| formula | system | theory | remark | reaction energy (electronic) [eV] | reaction Gibbs energy at 200 °C with all gaseous species at partial pressures of 1 bar [eV] | reaction Gibbs energy at 300 °C with all gaseous species at partial pressures of 1 bar [eV] | reaction Gibbs energy at 400 °C with all gaseous species at partial pressures of 1 bar [eV] |
|---|---|---|---|---|---|---|---|
| reaction MoO2(acac)2(g) + 11 N2H4(g) → Mo(s) + 4 HCN(g) + 6 CO(g) + 18 NH3(g) | acac: acetylacetonate | optB88-vdW//rev-vdW-DF2 | this method missed its lab check, putting depositions too far uphill | -2.17 | -15.27 | -17.71 | -20.14 |
| reaction of one TiI4, one Si2Cl6 and 5 H2, all in the gas phase, to give one solid TiSi2 plus 6 gaseous HCl and 4 gaseous HI | - | optB88-vdW//rev-vdW-DF2 | this method missed its lab check, putting depositions too far uphill | 7.97 | 5.70 | 5.26 | 4.82 |
| reaction Co(acac)2(g) + 2 SiH3CH3(g) → CoSi2(s) + 8/5 CH2CCCCH2(g) + 4 CO(g) + 49/5 H2(g) | acac: acetylacetonate | r2SCAN+rVV10//rev-vdW-DF2 | this method missed its lab check, putting depositions too far uphill | 13.98 | 4.08 | 2.42 | 0.73 |
| reaction of 5 Ti(N(CH3)2)4 with 3 Si2H6, both gaseous, to give solid Ti5Si3 plus 20 CH3NCH2, 13 H2 and 3 SiH4 in the gas phase | - | rev-vdW-DF2 | this method missed its lab check, putting depositions too far uphill | 25.96 | 4.25 | 0.46 | -3.35 |
| reaction 1/2 [Cu(iPr-amd)]2(g) + 3 Al(C2H5)3(g) → CuAl2(s) + Al(iPr-amd)(C2H5)2(g) + 7/2 C2H4(g) + 7/2 C2H6(g) | iPr-amd: N,N'-diisopropylacetamidinate | optB88-vdW//rev-vdW-DF2 | this method missed its lab check, putting depositions too far uphill | -1.86 | -4.61 | -5.15 | -5.67 |
| reaction Sc(Me-amd)Cp2(g) + 4 [Al(CH3)2Cl]2(g) → Al3Sc(s) + AlCp(g) + 4 Al(CH3)Cl2(g) + 19/2 C2H4(g) + 2 HCN(g) + 5 H2(g) | Me-amd: N,N'-dimethylacetamidinate | r2SCAN+rVV10//rev-vdW-DF2 | this method missed its lab check, putting depositions too far uphill | 21.27 | 9.01 | 6.78 | 4.57 |
| the reaction ScCl3(g) + 7/2 Si2Cl6(g) → ScSi(s) + 6 SiCl4(g) | - | RPBE//rev-vdW-DF2 | this method missed its lab check, putting depositions too far uphill | 0.32 | -0.20 | -0.28 | -0.36 |
| reaction Ir(CH2CHCH2)(CO)3(g) + 17/2 O3(g) → Ir(s) + 3 CO2(g) + 3 CO(g) + 17/2 O2(g) + 5/2 H2O(g) | - | r2SCAN+rVV10//rev-vdW-DF2 | this method missed its lab check, putting depositions too far uphill | -31.17 | -36.20 | -37.25 | -38.28 |